First-principles data

Within HSE06, vanadium at the Si position next to the C vacancy in 4H-SiC (4H polytype, charge +2, spin 1/2, on the hexagonal site of C and the quasi-cubic site of Si, about Cs symmetry, nucleus: V with 3 C at 1.93 to 2.06 Å, part of the defect and with the most spin) (remark: transition-metal guests' couplings missed their lab check; the orbital term is left out, and may be large) is found to have a ⁵¹V principal hyperfine parameter Aii closest to zero of -46.0 MHz, a principal ⁵¹V hyperfine coupling constant of intermediate magnitude of 82.5 MHz, a largest-magnitude principal value of the ⁵¹V hyperfine tensor of -229 MHz and a ⁵¹V isotropic HFCC (core polarisation only) of -252 MHz.